DFT results

Compound & Symmetry & Functional & Result \\
\hline
BaPd & Pm$\bar{3}$m, No. 221 & GGA-PBE & computed band gap 0.00 eV \\
AcTh2PS4 & P21/c & r2SCAN+rVV10 & energy of formation -2.26 eV/atom \\